tetragonal BaCaHfSnO₆ [I-4] by HSE06+D3(BJ) (remark: doubtful: it includes the strain energy of another functional's geometry) => ΔH_mix relative to BaCaHf₂O₆ (I-42m) and BaCaSn₂O₆ (I-42m) -11.48 meV per atom